[PBEsol+D3] InGaAlAs3 (space group Imm2), (100) surface, 4.1 Å film: electron affinity (EA) = 3.76 eV